crystal  space group  case  theory  defect formation energy [eV]
Ga$_2$Te$_2$S  Cc  neutral missing gallium atom (next to 1 S and 3 Te), 40-atom simulation cell, with respect to the elemental phases  SevenNet-0 (machine-learned potential)  1.25